Simulation summary

Crystal	Symmetry	System	Functional	Remark	Calculated band-gap energy [eV]
ordered Hf₀.₅Zr₀.₅Se₂	C2/m, monoclinic	-	PBE+D3(BJ)	doubtful: the gap is so narrow that the bands may be crossed or inverted	0.12
NiSn(110)	Pnma, orthorhombic	film 9.6 angstroms in thickness	r²SCAN+rVV10	-	0.00